Calculated properties

Tl knocked out of GaP at +1.5% strain
functional: VASP (LDA)
least electron energy that displaces: 717 keV
energy of the Frenkel pair: 6.28 eV
barrier against return: 0.0562 eV
pair's relaxation volume: 0.293 Å³

ballistically displaced Si in SiC subjected to −1% strain
functional: PBEsol Born-Oppenheimer dynamics with relativistic knock-on kinematics
least electron energy that displaces: 254 keV

ballistically displaced Hg in AlSb subjected to −2.5% strain
functional: PBEsol Born-Oppenheimer dynamics with relativistic knock-on kinematics
least electron energy that displaces: 346 keV